DFT results

Crystal & Symmetry & Case & Theory & Orientationally averaged effective hole mass (harmonic average) [m_e] \\
\hline
Ge3Cl2Br4 & P-3m1, no. 164 & +3.6% biaxial strain in the (0001) plane & GLLB-SC & 1.608 \\